Formula	Symmetry	Method	Result
rhombohedral B2 Bi1 Fe1 O6	R-3	r2SCAN+U	Bi root mean square displacement (1D RMSD) at 0 K 0.032 Å; Fe root mean square displacement (1D RMSD) at 0 K 0.039 Å; B root mean square displacement (1D RMSD) at 0 K 0.052 Å; O root mean square displacement (1D RMSD) at 0 K 0.058 Å
tetragonal Dy1 In5 Rh1	P4/mmm	DFT (r2SCAN)	resistivity ρ at 300 K 14.0 μΩ cm